Simulation summary

YPaS4 (C2/m) by r2SCAN+rVV10 => mean on site force constant (Y) 139 N/m, mean on site force constant (Pa) 275 N/m, mean on site force constant (S) 109 N/m
Te2O5 (P21) by r2SCAN => elastic constant (C46) -13.3 GPa
hexagonal molybdenum(IV) selenide (P-6m2, #187) by r2SCAN => powder d 3.08 pm/V, largest d with pump and harmonic polarised alike 4.46 pm/V, Miller ratio 0.003 pm/V
trigonal F6MgNiSr (P-31c, #163) by r2SCAN+U => rms displacement along one axis at 0 K (Sr) 0.042 Å, rms displacement along one axis at 0 K (Mg) 0.052 Å, rms displacement along one axis at 0 K (Ni) 0.042 Å, rms displacement along one axis at 0 K (F) 0.065 Å
monoclinic AsFO (Cc, #9) by r2SCAN+rVV10 and r2SCAN => largest clamped film e31f 0.28 C/m², largest harvesting figure 1.7 GPa
monoclinic RbS3SiTl (C2/m, #12) by r2SCAN+rVV10 => vibrational free energy (50 K) 35 meV/atom, vibrational free energy (100 K) 28 meV/atom, vibrational free energy (200 K) 3 meV/atom, vibrational free energy (298 K) -31 meV/atom, vibrational free energy (600 K) -179 meV/atom, vibrational free energy (1000 K) -433 meV/atom
MnScAlS4 (Imma) by r2SCAN and PBEsol+U => electronic permittivity 7.26, ionic permittivity 7.66, refractive index 2.69, birefringence 0.087, reflectance below the gap 0.210, electronic polarisability 22.5 Å³ per formula unit
monoclinic F3SV (P21/c, #14) by r2SCAN+U => nearest neighbours (V–F) 1.80 Å, nearest neighbours (S–S) 1.90 Å
tetragonal In4Sb3Se (I-42m, #121) by PBEsol with spin–orbit coupling => highest phonon energy 21 meV
trigonal BiMgO6Te (P-31c, #163) by r2SCAN with spin–orbit coupling (remark: The undoped crystal's own electrons and holes change the coefficient by 10 μV/K or more up to 10²¹ per cm³ at 300 K, up to 10²¹ at 600 K and up to 10²¹ at 900 K, and the second set's often at heavier doping and lower temperature too. Those values hang on the overlap, and on giving electrons and holes the same relaxation time. r2SCAN can close a real gap. HSE06 gives these bands no gap) => undoped carriers of each sign (300 K) 5e+20 per cm³, undoped carriers of each sign (600 K) 8e+20 per cm³, undoped carriers of each sign (900 K) 1.1e+21 per cm³
cubic AsCrTe (P213, #198) by r2SCAN (remark: without LO-TO splitting) => top optical phonon 254 cm⁻¹
orthorhombic BaIn2Te4 (Cccm, #66), at 600 K by r2SCAN+rVV10 => cubic forces at classical thermal displacements percent of harmonic 29, four phonon percent of heat carrying phonons scattering 15, tunnelling percent of conductivity 13